Computed values

- trigonal Al4 B1 N6 Sc1 (P3m1), at 3 GPa: DFT (PBEsol) volumetric change -1.488 %
- rhombohedral Li2TaNbO6 (lithium tantalum niobium oxide) (R3), at 8 GPa: DFT (PBEsol) volumetric change -5.542 %